Calculated properties

C₁₄H₁₂CuN₂O₁₀ [No. 2] by r2SCAN+rVV10 -> formation energy -0.6 eV per atom
Mn₅Fe₅Si₂C₂ [No. 63] by r²SCAN -> mean Bader charge (Mn) 0.51 e, mean Bader charge (Fe) 0.21 e, mean Bader charge (Si) -0.45 e, mean Bader charge (C) -1.35 e
Sr2Ca3Bi4 [P21/c] by HSE06 -> calculated least direct gap 0.34 eV, calculated band gap with spin-orbit coupling 0.16 eV, calculated least direct gap with spin-orbit coupling 0.24 eV
Sr₂Rh₂Zn₁₅ [No. 166] by r²SCAN -> absorption of a small sphere in water (400 to 700 nm) 16 μm²/μm³, absorption of a small sphere in water (700 to 1350 nm) 3.3 μm²/μm³
C₁₄H₁₂ClCoN₁₁ [No. 4] by r2SCAN+rVV10 shifted to the HSE06 gap -> onset of direct absorption at 1 per μm 4.75 eV, calculated onset above band gap 0.68 eV, onset of direct absorption at 10 per μm 4.81 eV, direct absorption at 589 nm 0.00 per μm, efficiency of an ideal solar cell 0.5 μm thick by direct absorption 0.0 %
NaAg2LuF8 [I422] by r²SCAN -> electrons per atom (filled shells, Ag 4d) 9.3, band centre from the valence band top (filled shells, Ag 4d) -2.24 eV, electrons per atom (filled shells, Lu 5d) 0.9, band centre from the valence band top (filled shells, Lu 5d) -3.81 eV, electrons per atom (filled shells, Lu 4f) 14, band centre from the valence band top (filled shells, Lu 4f) -1.50 eV
NaYb₂F₇ [No. 35] by r²SCAN -> electrons per atom (filled shells, Yb 5d) 0.9, band centre from the valence band top (filled shells, Yb 5d) -3.76 eV, electrons per atom (filled shells, Yb 4f) 13, band centre from the valence band top (filled shells, Yb 4f) -1.20 eV, electrons per atom (filled shells, F 2p) 5.6, band centre from the valence band top (filled shells, F 2p) -3.11 eV
Cs₂UOBr₅ [No. 107] by r2SCAN+U -> electrons per atom (filled shells, O 2p) 4.3, band centre from the valence band top (filled shells, O 2p) -2.78 eV, electrons per atom (filled shells, Br 4p) 5.4, band centre from the valence band top (filled shells, Br 4p) -1.48 eV
PbPdTeO₆ [No. 163] by r²SCAN -> electron density of states mass 6.4 m_e, effective density of conduction states at 300 K 4e+20 per cm³, distance to the next conduction band 0.01 eV, hole mass 1.0 m_e, hole density of states mass 1.1 m_e, effective density of valence states at 300 K 2.7e+19 per cm³
La4IrPSe2 [P2/m] by r2SCAN+rVV10 -> calculated band gap 0.0 eV
Y₈Pt₃Se₄S [No. 166] by r²SCAN -> bulk modulus 76 GPa
SrInAsO [No. 186] by r²SCAN -> elastic constant (C11) 114 GPa, elastic constant (C12) 44.7 GPa, elastic constant (C13) 33.7 GPa, elastic constant (C33) 77.3 GPa, elastic constant (C44) 28.9 GPa